First-principles data

Compound, Case, Functional, Remark, Shortest bond from adsorbate N to surface Ti [Å], Largest change in W-N bond length on adsorption [Å], Largest change in C-N bond length on adsorption [Å], Largest change in C-H bond length on adsorption [Å]
"W(NtBu)2(NMe2)2 adsorbed on TiN(111), with a full layer of O in the places of the next N", "coverage 0.68 per nm², intact", r2SCAN+rVV10, an idealized termination; a bond of the surface opens, 2.06, 0.156, 0.041, -0.013